formula & space group & theory & formation energy per atom [eV atom⁻¹] \\
\hline
HfP2O7 & P21/c & r²SCAN & -2.87 \\